Computed values

crystal  space group  system  functional  result
LiBa2InTe3  P-3m1, No. 164  -  r²SCAN+rVV10  formation energy per atom -1.49 eV/atom
CsCuO(101) surface  Pnma, No. 62  -  r²SCAN+U  surface energy γ 0.28 J m-2
RhSnSbO6  Cmmm, No. 65  -  r2SCAN  ρ 7.06 g/cm³; E_hull (compound itself excluded from the hull) 11 meV per atom; cohesive energy 4.63 eV/atom
BiFeO3  Cc, No. 9  -  r²SCAN+U  formation energy per atom -1.53 eV/atom
mitrofanovite Pt3Te4  -  -  optB86b-vdW  ρ 10.92 g/cm³; E_hull (compound itself excluded from the hull) -6 meV per atom; Fermi-level density of states 0.31 per eV per atom
delafossite CuRhO2  R-3m, No. 166  temperature: 300, mass of: O, mass: 40.0  Boltzmann equation in the hybrid HSE06, with O's mass set to 40  orientationally averaged κph at T = 300 K from the BTE with HSE06 force constants and an artificial mass for one element 72.67 W/(m K); maximum directional κ_lat at T = 300 K from the phonon BTE with HSE06 force constants and an artificial mass for one element 77.15 W/(m K); lattice thermal conductivity along the least conductive direction at 300 K (BTE, HSE06, atomic mass of one element changed) 63.69 W/(m K); ratio of maximum to minimum directional lattice thermal conductivity at 300 K from the Boltzmann transport equation with HSE06 and a modified atomic mass for one element 1.21; isotopically pure κ_lat at 300 K (orientational average, phonon BTE, HSE06, mass substitution on one element) 74.22 W/(m K); phonon ⟨Γ/ω⟩ at 300 K (HSE06, BTE, modified mass for one element) 0.40 %
Sc3Zr2Mo4C9  R-3m, No. 166  spin-orbit: if heavy  isotropic Eliashberg theory in r²SCAN  isotropic Eliashberg Tc 25.7 K
RbNiN2  P4/mmm, No. 123  spin-orbit: if heavy  linear response in r²SCAN  electron-phonon mass enhancement parameter λ 0.17